DFT results

- La2PdCu5 in Cmcm, #63, (132) face: r2SCAN meta-GGA work function 3.41 eV
- V6CoRh in Pm-3, #200, (110) face: r2SCAN meta-GGA work function 4.15 eV
- Ni2SnSe3 in P-3m1, #164, (0001) face: r2SCAN+rVV10 work function 4.92 eV
- Zr5Al3C in P63/mcm, (10-10) surface: r2SCAN meta-GGA work function 4.59 eV